DFT results

## Ag3CuSi2Te6 (space group P-1)
r²SCAN+rVV10 results
magnetization M: 0.00 μ_B/atom

## CuSrF4 (space group I4/mcm, no. 140)
r²SCAN+U results
magnetization M: 0.00 μ_B/atom

## ThN2 (space group Pa-3, no. 205)
DFT-r2SCAN results
magnetization M: 0.00 μ_B/atom

## ScCsP2Se6 (space group Cm, no. 8)
r²SCAN+rVV10 results
magnetization M: 0.00 μ_B/atom

## RhY4H12 (space group Im-3m, no. 229)
DFT-r2SCAN results
magnetization M: 0.17 μ_B/atom

## Pt2PdCuO4 (space group P2/m, no. 10)
r²SCAN+U results
magnetization M: 0.00 μ_B/atom

## In4AsP3 (space group P63mc)
r²SCAN+rVV10 results
magnetization M: 0.00 μ_B/atom

## SnGeO3 (space group R-3, no. 148)
DFT-r2SCAN results
magnetization M: 0.00 μ_B/atom

## C12H9BNF5 (space group P1)
r²SCAN+rVV10 results
magnetization M: 0.00 μ_B/atom

## ZnGa2GeAs4 (space group I-42m)
DFT-r2SCAN results
magnetization M: 0.00 μ_B/atom

## RbCu2PSe4 (space group P3121)
DFT-r2SCAN results
magnetization M: 0.00 μ_B/atom

## Ti3MnMgO8 (space group Pmn2_1, no. 31)
r²SCAN+U results
magnetization M: 0.00 μ_B/atom

## Y2O2Se (space group P-3m1, no. 164)
r²SCAN+rVV10 results
magnetization M: 0.00 μ_B/atom

## LiInSn2P4 (space group I-4)
DFT-r2SCAN results
magnetization M: 0.00 μ_B/atom

## ordered Hf0.5Ti2.5N2 (space group C2/m, no. 12)
DFT-r2SCAN results
magnetization M: 0.00 μ_B/atom

## BiCu2O2(AsO4) (space group Pnma)
r²SCAN+U results
magnetization M: 0.00 μ_B/atom